Pb2BiF7 (I4) (element: F, temperature: 800, vacancies: 4) was studied in PET-MAD corrected by r2SCAN, by classical dynamics (remark: the mean slope of a curved Arrhenius plot), where its F diffusion activation energy Ea (4% of F sites vacant, MD with a DFT-corrected MLIP) equals 0.48 eV.